When ordered Ga0.2Al0.8N (space group I4/m, No. 87) (-3% strain applied along the [100] axis) is calculated with DFT-r2SCAN, the hole effective mass m_h* harmonically averaged over directions is 0.592 m0, the strain-induced change in total energy is 10.68 meV per atom and the longitudinal stress in uniaxial tension (+) or compression (−) is -13.87 GPa. We ran DFT-PBEsol on Ni5AuIn2 (space group I4/mmm) and found that its net magnetization is 0.0 μ_B/atom. We ran DFT-r2SCAN on TaFe2Al (space group P4/mmm, No. 123) and found that its average volume per atom is 13 Å^3/atom. In experiments on unstrained MgF2 (P42/mnm), the band gap is 12.0 eV. When rutile magnesium fluoride (biaxially strained by +3% in the (110) plane) is calculated with DFT-PBEsol, the computed E_g (direct) is 6.550 eV. When BaMn2PAs (space group I4mm) is calculated with DFT-r2SCAN, the average DOS within approximately ±0.2 eV of the Fermi level is 0.603 states/eV per atom, the spin polarization P close to the Fermi level is -21.38 % and the maximum local spin moment is 2.129 μ_B. We ran PET-MAD-S 1.6 (machine-learned potential) on ScTi2In3 (space group Cmmm, No. 65) and found that its average volume per atom is 20 Å^3/atom. When ZrCuGe (space group P4/nmm, No. 129) is calculated with DFT-PBEsol, the average volume per atom is 16 Å^3/atom. When MgCa2ZnO4 (space group Pmm2) is calculated with HSE06+D3(BJ), the computed VBM–CBM gap is 3.0 eV.